Calculated properties

1. cyclo[C(CH)CCCCHCH] surface species on ruthenium (101̄5): r²SCAN+rVV10//rev-vdW-DF2 (remark: the same calculation in rev-vdW-DF2 missed its lab check) E_form using CH₄ gas and H₂ gas as references 8.09 eV